First-principles data

When the reaction Al* + 3 F* + 3 Htfac(g) → Al vacancy + Al(tfac)3(g) + 3 HF(g) (tfac = trifluoroacetylacetonate) at a top Al atom (originally bonded to 6 F) on α-AlF3(01-12) at its sixfold site (1.92 nm² cell) is calculated with HSE06-D3(BJ)//r²SCAN+rVV10 (remark: r2SCAN+rVV10 missed its lab check on which materials etch), the energy of the overall reaction per atom removed is 4.00 eV. When the etch reaction Ni(s) + 4 CO(g) → Ni(CO)4(g) of bulk Ni (Fm-3m) is calculated with RPBE//r²SCAN+rVV10 (remark: not checked against measurements), the energy of the overall reaction per atom removed is -2.65 eV. When the reaction Sn* + 4 F* + DME(g) → Sn vacancy + SnF4(DME)(g) (DME = 1,2-dimethoxyethane) at a top Sn atom (originally bonded to 5 O and 1 F) on fluorinated (110) surface of rutile SnO2 bearing 9.3 F atoms per nm² (1.29 nm^2 surface supercell) is calculated with r²SCAN+rVV10 (remark: not checked against measurements; sensitive to the slab's thickness), the energy of the overall reaction per atom removed is 4.26 eV. When the etch reaction MnCl2(s) + H2O(g) → MnCl(OH)(g) + HCl(g) of MnCl2 in its bulk form (R-3m) is calculated with ωB97M-V//r²SCAN+rVV10 (remark: only r2SCAN+rVV10 has a lab check's verdict), the energy of the overall reaction per atom removed is 3.37 eV. We ran HSE06-D3(BJ)//r²SCAN+rVV10 on the reaction Pd* + 2 Cl* + H2(g) → Pd vacancy + PdHCl(g) + HCl(g) at a top Pd atom (originally bonded to 4 Cl) on (110) facet of α-PdCl2 (1.55 nm^2 surface supercell) (remark: r2SCAN+rVV10 missed its lab check on which materials etch) and found that its energy of the overall reaction per atom removed is 5.52 eV. When the etch reaction CuO(s) + 2 HCl(g) + NH3(g) → CuCl2(NH3)(g) + H2O(g) of bulk CuO (P21/c) is calculated with r²SCAN+rVV10 (remark: r2SCAN+rVV10 distorts this crystal's cell), the energy of the overall reaction per atom removed is -0.69 eV. When the etch reaction 1/2 Y2O3(s) + 3 HCl(g) + 2 NH3(g) → YCl3(NH3)2(g) + 1.5 H2O(g) of Y2O3 in its bulk form (Ia-3) is calculated with ωB97M-V//r²SCAN+rVV10 (remark: only r2SCAN+rVV10 has a lab check's verdict), the energy of the overall reaction per atom removed is -1.46 eV. We ran RPBE//r²SCAN+rVV10 on the reaction Hf* + 4 F* + 4 H2O(g) → Hf vacancy + Hf(OH)4(g) + 4 HF(g) at a top Hf atom (originally bonded to 6 F; already out on the surface, 6.3 Å from its lattice site) on fluorinated m-HfO2(-111) with 18.3 F/nm² (on a reconstructed surface, cell area 1.31 nm²) (remark: r2SCAN+rVV10 missed its lab check on which materials etch; the surface has many rebuilt forms, and lower ones may exist; the surface is metastable, as it has a lower form) and found that its energy of the overall reaction per atom removed is 3.28 eV.